Computed values

crystal  space group  system  theory  result
GeSi7C8  Cm  -  r2SCAN  ρ_calc 3.606 g/cc; average nearest-neighbor distance ⟨dNN⟩ 1.887 Å; a 20.97 Å; lattice parameter b 3.096 Å; c-axis lattice parameter 5.361 Å; lattice angle β of the conventional cell 104.8 deg
Mo2WN3  P-3m1  -1.6% equibiaxial strain in (0001)  LAK  near-Fermi-level density of states (DOS, window half-width ≈ 0.4 eV) 0.441 states/eV per atom
Sc3B5Sb8  P3m1  -  r2SCAN+rVV10  computed band gap Eg 0.00 eV
Ti5HfC3N3  Pm  shear strain of +3% between the [001] and [010] directions  WC  near-Fermi-level density of states (DOS, window half-width ≈ 0.4 eV) 0.309 states/eV per atom; E_strained − E_unstrained 5.898 meV atom⁻¹; shear stress τ 6.275 GPa
SnAl2Ga2O8  C2/m  +2% equibiaxial strain in (100)  r2SCAN  distance from gallium to the furthest atom in its first coordination sphere 2.099 Å; out-of-plane strain ε⊥ for the (100) orientation -2.262 %
GeTiCSn  Pmm2  fixed GePbCSn cell  PBE  near-Fermi-level density of states (DOS, window half-width ≈ 0.2 eV) 0.824 states/eV per atom; ⟨vF⟩ 2.451 10⁵ m/s; spin polarisation near the Fermi level 24.30 %; max. atomic spin moment ms 0.304 Bohr magnetons
Li2VScO4  P2/m  -  PBE  ρ_calc 3.727 g/cc; average nearest-neighbor distance ⟨dNN⟩ 2.092 Å; a 5.238 Å; lattice parameter b 3.001 Å; c-axis lattice parameter 5.242 Å; lattice angle β of the conventional cell 110.0 deg
TeSe5  P1  -  PBEsol  a 4.089 Å; lattice parameter b 6.639 Å; c-axis lattice parameter 6.668 Å; ρ_calc 5.716 g/cc; average nearest-neighbor distance ⟨dNN⟩ 2.489 Å; minimum first-shell coordination distance d_min of Se 2.448 Å